Simulation summary

Q: What does r2SCAN meta-GGA give for the S_P–N_P pair in 3C-GaP (Cs geometry, charge q = +1)?
A: The ⟨d(N–Ga)⟩ (defect N, 4 neighbors, 64-site cell, 1 k-point) is 2.065 angstrom and the total spin magnetic moment is 0 Bohr magnetons.

Task: estimate the r2SCAN+rVV10//rev-vdW-DF2 result for Rh(MeCp)(chd) adsorbed on Rh(211) precovered with 7.9 NH per nm² (1.78 nm² cell, chd: 1,3-cyclohexadiene) (remark: the same calculation in rev-vdW-DF2 missed its lab check on clean surfaces; the slab's lower magnetic state isn't used).
Answer: energy of adsorption (negative = exothermic) -1.25 eV

Q: What does rev-vdW-DF2 give for dissociation of adsorbed cyclo[C(CH3)(SiCl2)CHCHCHCH] into adsorbed MeCp and adsorbed SiCl2 on Si-terminated HfSi(210), with axes b < c < a (remark: not checked against measurements)?
A: The ΔEr (each adsorbed species calculated separately) is -0.61 eV.

Task: estimate the HISS result for O substituted for the threefold N of a dangling bond backed by two Si and one Ga, near the interface of Si3N4 with the polar faces of GaN (interface 1, GaN (0001) (Ga face)/amorphous Si3N4, d = 1.1 Å into the Si3N4) (remark: one site in one model; not checked against measurements).
Answer: passivation energy with atoms taken from or released to O2 and N2 molecules, EF at mid-gap of GaN (negative exothermic) -4.12 eV